Computed values

[B2GP-PLYP-D3(BJ)//ωB97X-D3(BJ)] dissociative ionization of gas-phase WO2Cl by electron impact to give WOCl⁺ + O + 2e⁻ (remark: not checked against measurements): thermochemical threshold Eth(0 K) = 15.70 eV